Computed values

At the r2SCAN on r2SCAN+rVV10 geometries level, the reaction Ge-O + CH3OH → Ge-OCH3 + H-O of one molecule with one Ge-O bond in amorphous GeO2 network (attack on Ge bonded to 4 O, cleaving one typical 1.74 Å bond to O that bridges 2 Ge at 126°) (remark: the same calculation in r2SCAN+rVV10 missed its lab check on reaction energies; a learned potential made the glass) shows a net reaction energy E_rxn (reference: molecule in vacuum and empty glass matrix, negative values favorable) of 0.73 eV.